DFT results

Task: estimate the vdW-DF2 result for LiH2SeI (space group Pmma).
Answer: computed largest gap near E$_F$ 3.030 eV and computed electronic gap between occupied and empty levels 3.030 eV

Q: What does TPSSh give for Al$_2$O$_3$ (space group Pbcn, #60)?
A: The computed largest gap near E$_F$ is 6.844 eV and the computed electronic gap between occupied and empty levels is 6.844 eV.
Measurements on Al2O3 (α (sapphire), R-3c) find a band gap of 8.8 eV.